Task: estimate the GGA-PBEsol result for polar orthorhombic (Pca21) ZrO2 with Sc on 6.25% of the cation sites and compensating vacancies on 1.56% of the O sites ((111) film at -1% biaxial strain, one quasi-random Zr30Sc2O63 cell, uniform polarization reversal through the tetragonal structure) (remark: not checked against measurements).
Answer: energy of the switched state referenced to the as-built state, dopants staying on the same sites 2.6 meV per formula unit and ferroelectric polarization Ps along c, half of the total reversal 2P_s 52.1 μC/cm2

Q: What does r2SCAN+rVV10 give for the reaction O-H* + MoOF4 → O-MoOF3* + HF on a-TiO2 with an OH site density of 4.1 sites/nm² (simulation cell cross-section 1.46 nm²) (remark: one patch of a glass that a learned potential made)?
A: The product-state length of the newly formed Mo–O bond is 1.79 angstrom.

Q: What does harmonic transition-state theory on optB88-vdW//rev-vdW-DF2 give for CCHCHCHC(C)CHC(ads) → CCHC(C)CHCHCC(ads) + H(ads) on the Ru(0001) surface (remark: the same calculation in rev-vdW-DF2 missed its lab check on barriers)?
A: The log10(k1/s⁻¹), forward step, T = 200 °C is -0.2, the log10(k1/s⁻¹), forward step, T = 300 °C is 2.2, the log10(k1/s⁻¹), forward step, T = 400 °C is 3.9 and the log10(k_rev/s⁻¹) at 300 °C, per site at unit coverages is 5.0.

Q: What does r2SCAN+rVV10 give for one Ne atom in amorphous SiC:H with a hydrogen content of 42 at.% (simulation cell Si40C44H60) (most stable location in one simulation box, center-to-nearest-atom distance in undisturbed glass: 2.93 Å, shortest contact: Ne···H 2.93 Å) (remark: not checked against measurements; the glass is a bond-switching model)?
A: The ΔE_sol (free gas → dissolved state, negative if exothermic) is -0.14 eV and the ZPE correction to E_sol is 0.01 eV.

Task: estimate the r2SCAN-D4//ωB97X-D3(BJ) result for the gas-phase dissociation SnMe3(SiMe3) → SnMe2(SiMe3) + CH3 (remark: not checked against measurements).
Answer: bond cleavage energy at 0 K 2.59 eV

Task: estimate the rev-vdW-DF2//r2SCAN+rVV10 result for the reaction N-H* + Hf(OtBu)4 → N-Hf(OtBu)3* + tBuOH (Hf(OtBu)4 = tetrakis(tert-butoxo)hafnium) on β-Si3N4(0001) with surface group densities of 6.0 nm⁻² (OH) and 6.0 nm⁻² (NH) (simulation cell cross-section 1.50 nm²) (remark: r2SCAN+rVV10 missed its lab check on barriers; a higher saddle may lie on the way; the slab has a lower form).
Answer: energy barrier with respect to the adsorbed state 1.67 eV and transition-state energy referenced to the reactants at infinite separation 0.83 eV

Task: estimate the r2SCAN+rVV10 result for CF2 adsorbate on a bare α-Al2O3(0001) slab (molecularly adsorbed at 0.73 per nm²) (remark: at best metastable, as a reacted form is lower in r2SCAN+rVV10).
Answer: shortest bond length between an C atom of the adsorbate and an Al atom of the surface 2.02 angstrom and largest change in d(C–F) from the free to the adsorbed molecule -0.010 angstrom

Q: What does r²SCAN give for an O atom (bonded to 2 Ga and 1 Zn; 3.42 Å from the defect) at interstitial H (charge +1; as a hydroxyl; nearest metals Ga at 2.6 Å, In at 2.6 Å, Zn at 2.6 Å, Zn at 2.9 Å and Ga at 3.2 Å) in non-crystalline InGaZnO4 (remark: such values missed their lab check; a learned potential made the glass; includes a lasting rearrangement of the glass)?
A: The oxygen-17 quadrupolar coupling C_Q is 5.07 MHz and the asymmetry ηQ of the quadrupole coupling tensor is 0.73.

Q: What does r2SCAN+rVV10 give for wz-Al0.67Sc0.33N with a cation-site Y concentration of 8.33% ((0001) film, 0% biaxial strain, one Al28Sc16Y4N48 SQS) (remark: this method missed its lab check)?
A: The electromechanical coupling coefficient k_t² is 21.9 %.

Q: What does r²SCAN give for an extra Ru atom in amorphous Ni50Zr50 (relaxed from the largest voids, mean over sites) (remark: not checked against measurements; a learned potential made the glass)?
A: The E_sol vs. bulk Ru is -0.38 eV.

Q: What does transition-state theory on r2SCAN+rVV10 (no better than guessing on published processes) give for the initial uptake of HfCl4 after the inhibitor bis(dimethylamino)dimethylsilane (100 Pa; a full layer wherever it stays) on bare W(110) versus amorphous Si3N4 with 4.3 NH2 and 4.3 NH per nm² (precursor at 10 Pa) (remark: this method missed its lab check on sticking probabilities; first steps on ideal surfaces, not a film's selectivity; one patch of a glass that a learned potential made; the slab has a lower form; this approach missed its lab check on selectivity; uptake on Si3N4 may be too high; uptake on W(110) is rough)?
A: The orders of magnitude by which uptake on W(110) is faster than on Si3N4 at 150 °C is -3.5.

Task: estimate the r2SCAN+rVV10 result for InMe3 adsorbed on bare TiN(100) (coverage 0.86 per nm², intact).
Answer: Bader charge on the adsorbate (net, positive for electron loss) -0.14 e and adsorption-induced work function change 0.18 eV

Task: estimate the transition-state theory on rev-vdW-DF2//r2SCAN+rVV10 result for the reaction NH2* → NH* + H* (decomposition of an adsorbed fragment; the group's H moves to a surface C atom that is bonded to its site) at two bonded surface atoms (Si-NH2 and bare C) on otherwise H-covered 4H-SiC(11-20) (periodic surface cell, 1.07 nm²) (remark: r2SCAN+rVV10 missed its lab check on barriers).
Answer: log₁₀ of the first-order rate constant for barrier crossing at 1100 °C, in s⁻¹ 5.6, log₁₀ of the first-order rate constant for barrier crossing at 1350 °C, in s⁻¹ 6.7 and log₁₀ of the first-order rate constant for barrier crossing at 1600 °C, in s⁻¹ 7.5

Task: estimate the HSE06 on r2SCAN geometries result for an In atom (neighbours O at 2.04, 2.12, 2.16, 2.21 and 2.23 Å; nearest metal Ga at 2.97 Å; 4.86 Å from the defect) at an O vacancy (charge +1; the missing O was bonded to 2 In and 1 Ga; nearest metals Ga at 1.7 Å, In at 1.9 Å, In at 2.7 Å, Ga at 3.1 Å and Ga at 3.2 Å) in amorphous InGaO_x (In/Ga = 1/1) (remark: not checked against measurements; a learned potential made the glass; this method's Ga and In couplings were 30 to 70% too small in two measured radicals; the isotropic part lacks core polarization; this form is never the stable one in HSE06).
Answer: ¹¹⁵In hyperfine tensor average (Axx + Ayy + Azz)/3 59.1 MHz, smallest-magnitude principal value of the ¹¹⁵In hyperfine tensor 56.3 MHz, second-strongest principal hyperfine coupling to the indium-115 nucleus 56.5 MHz and ¹¹⁵In A-tensor principal value (largest by absolute value) 64.6 MHz

Q: What does harmonic transition-state theory on rev-vdW-DF2 give for the reaction Rh(hfac)* + O* → Rh(CF3C(O)CC(CF3)O)* + OH* on Rh(111) (hfac: hexafluoroacetylacetonate) (remark: this method missed its lab check on barriers)?
A: The log10 of the forward rate coefficient in s⁻¹ per surface site at 200 °C, for unit coverages of the reactants is -4.4, the log10 of the forward rate coefficient in s⁻¹ per surface site at 300 °C, for unit coverages of the reactants is -1.4, the log10 of the forward rate coefficient in s⁻¹ per surface site at 400 °C, for unit coverages of the reactants is 0.7 and the log10(k_rev/s⁻¹) at 300 °C, per site at unit coverages is 0.0.

Q: What does r2SCAN-D4//ωB97X-D3(BJ) give for the polar dissociation of an isolated TaO2 molecule to TaO⁺ and O⁻ by electron impact (remark: not checked against measurements)?
A: The reaction threshold energy from thermochemistry at 0 K is 13.40 eV.

Task: estimate the PBEsol on HSE06 geometries result for Cl on As's site in zinc-blende GaAs (F-43m) (charge +1, spin 1/2, about C3v symmetry, nucleus: As with 4 Ga at 2.45 to 2.46 Å, 8.39 Å from the atom with the most spin, mean of 6 alike) (remark: this charge is never the stable one).
Answer: ⁷⁵As nuclear quadrupole coupling constant 7.52 MHz and local spin population from Voronoi analysis 0.002 electrons

Q: What does HSE06 on r2SCAN+rVV10 geometries give for a 4-layer stack of MoSi2N4 in AbBcBbA BcCaCcB AbBcBbA BcCaCcB stacking (sites lettered from the bottom, anions in capitals) (remark: not checked against measurements)?
A: The share of the CBM partial charge density in layer 1 from the bottom is 0.00 %, the share of the CBM partial charge density in layer 2 from the bottom is 100 %, the share of the CBM partial charge density in layer 3 from the bottom is 0.00 % and the share of the CBM partial charge density in layer 4 from the bottom is 0.00 %.

Q: What does r2SCAN+rVV10 give for the reaction Hf(NMe2)4 → Hf(NMe2)3* + NMe2* (dissociative adsorption) on clean amorphous HfO2 surface (slab area 1.19 nm² per cell) (remark: one patch of a glass that a learned potential made; the saddle covers only a later part of the step; the saddle may be that of another motion)?
A: The zero-point correction to the activation barrier (from the start of the path) is -0.02 eV and the zero-point correction to ETS − E(separated reactants) is -0.02 eV.

Q: What does ωB97M(2) with measured sublimation enthalpies and rev-vdW-DF2's formation energy of the solid give for the reaction Co(acac)3(g) + 2 Si2Cl6(g) + 3/2 H2(g) → CoSi(s) + 3 SiCl4(g) + 6 C2H4(g) + 3 CO2(g) (acac: acetylacetonate) (remark: the same calculation in ωB97M-V missed its lab check)?
A: The ΔH_rxn(298 K) is 2.17 eV.

Q: What does r²SCAN give for an N vacancy with added 2 H near the interface of Si3N4 on Si(001) (depth in Si = 0.1 Å, relative to interface 1) (remark: one site in one model; not checked against measurements)?
A: The passivation reaction energy ΔEr (products minus reactants, H2 molecules as the atom reservoir, EF at mid-gap of Si) is -1.56 eV.

Task: estimate the GGA-PBEsol result for randomly distributed substitutional Ru on Al sites in RuAl (Pm-3m) (defect-to-lattice-site ratio 6.1:100, corresponding to 12% of the aluminum positions).
Answer: typical spacing from one aluminum atom to the closest other aluminum atom 2.94 angstrom, typical distance d(Al–Ru) to the closest Ru atom 2.56 angstrom and typical spacing from one ruthenium atom to the closest other ruthenium atom 2.61 angstrom

Q: What does HSE06 on r2SCAN geometries give for a Zn atom (bonded to 4 O; 3.76 Å from the defect) at an O vacancy (charge +2; the missing O was bonded to 2 In and 1 Ga; nearest metals In at 2.0 Å, In at 2.2 Å, Ga at 2.3 Å, In at 3.6 Å and Zn at 3.8 Å) in non-crystalline In–Ga–Zn oxide with [In]:[Ga]:[Zn] = 10:1:1 (remark: such values missed their lab check; a learned potential made the glass; includes a lasting rearrangement of the glass)?
A: The zinc-67 quadrupolar coupling C_Q is 26.9 MHz.

Task: estimate the r2SCAN+rVV10 result for single palladium atom on free-standing graphene with a divacancy whose 4 rim carbons each carry one H (TS for passing through the sheet) (remark: the spin state depends on the k-mesh).
Answer: Hirshfeld-partitioned spin magnetization on Pd 0.00 μ_B and M_tot 0 μ_B

Task: estimate the r2SCAN+rVV10 result for one Ne atom in hydrogenated amorphous silicon carbonitride (SiCN:H) with 21% H (modelled as Si46N32C26H28) (at one cell's lowest site, centred 2.35 Å from the nearest atom of the undisturbed glass, closest contact Ne to H 2.38 Å, at rest) (remark: the glass is a bond-switching model).
Answer: highest harmonic frequency of the guest (host atoms fixed) 120 cm⁻¹, guest harm. vib. freq. (2nd highest, glass fixed) 50 cm⁻¹ and 3rd highest harmonic vibrational wavenumber of the guest in the rigid glass 50 cm⁻¹

Q: What does rev-vdW-DF2 give for Cl(ads) as an atomic adsorbate on Si-terminated TaSi2(10-12) (remark: this method missed its lab check)?
A: The adsorption energy (negative values indicate binding) is -3.62 eV and the formation energy with HCl(g) and H2(g) as reference states is -1.35 eV.

Task: estimate the HSE result for C replacing Li (C_Li) in ferroelectric LiTaO3 (Δμi = 0 for all elements, relative to the elemental phases) (remark: not checked against measurements).
Answer: defect formation energy with EF halfway between the VBM and CBM 3.68 eV, equilibrium charge state for a mid-gap Fermi level 3 e, formation energy at the VBM for charge state +3 -4.55 eV and formation energy at the VBM for charge state +1 3.85 eV

Q: What does HSE give for amorphous indium zinc oxide (In:Zn = 5:1 in atomic ratio) with interstitial oxygen (O_a–O_b peroxo species when q = 0, r(O_a–In) = 2.11, 2.27 Å, r(O_b–Zn) = 2.15 Å, r(O_b–In) = 2.23, 2.23 Å) (remark: a learned potential made the glass; not checked against measurements, and a related check on crystals missed; a single hole may be bound too weakly; one site in one model)?
A: The (0/-) level's depth below the conduction band minimum is -0.41 eV, the (-/2-) level's depth below the conduction band minimum is 1.00 eV, the acceptor ionization energy (0/-) is 2.33 eV and the (-/2-) level relative to the valence band maximum is 0.91 eV.

Task: estimate the rev-vdW-DF2 result for Hf(N(CH3)2)(NH3) adsorbed on Hf/N-terminated HfN(100) (remark: this method missed its lab check; the program warned about an electronic state).
Answer: ΔEf [Hf(s), CH4(g), NH3(g), H2(g) reference] 0.81 eV

Task: estimate the rev-vdW-DF2 result for the Mo(CH2CHCH2)/Mo(321) adsorption system.
Answer: shortest bond between an Mo atom of the adsorbate and an Mo atom of the surface 2.40 angstrom, closest C(ads)–Mo(surf) contact 2.16 angstrom, length of the longest C-H bond within the adsorbed species 1.14 angstrom, internal C-C bond length of the adsorbate 1.46 angstrom, molybdenum–carbon bond length in the adsorbate 2.48 angstrom and molybdenum–hydrogen bond length in the adsorbate 2.15 angstrom

Q: What does optB88-vdW//rev-vdW-DF2 give for O/Mo3Si(110) adlayer system with atomic O on the Si termination (cell cross-section 1.35 nm^2) (remark: not checked against measurements)?
A: The mean energy of formation per adsorbate from O2(g) at 0.7 per nm² is -3.15 eV.

Q: What does harmonic transition-state theory on r2SCAN+rVV10//rev-vdW-DF2 give for SiI3OH* → SiI3* + OH* on Si-terminated tetragonal WSi2(112) (remark: the same calculation in rev-vdW-DF2 missed its lab check on barriers; a lower path, on which other bonds change too, may exist; only an estimate, as no saddle converged; further bonds break past the saddle)?
A: The log10(k1/s⁻¹), forward step, T = 200 °C is 7.6, the log10(k1/s⁻¹), forward step, T = 300 °C is 8.4, the log10(k1/s⁻¹), forward step, T = 400 °C is 9.0, the log10(k_rev/s⁻¹) at 300 °C, per site at unit coverages is -4.4 and the log10 of the reaction probability per incident gas molecule at 300 °C is -2.3.